{"compound": "Y₂Rh₄Al₃Ga", "space_group": "Amm2", "method": "DFT (LDA)", "remark": "doubtful: it includes the strain energy of another functional's geometry", "mixing energy relative to YRh₂Ga₂ and YRh₂Al₂ in the I4/mmm structure [meV atom⁻¹]": -5.701}